DFT results

compound  symmetry  method  calculated VBM–CBM gap [eV]
Hg2MoF5  C2/m  r2SCAN+U  0.0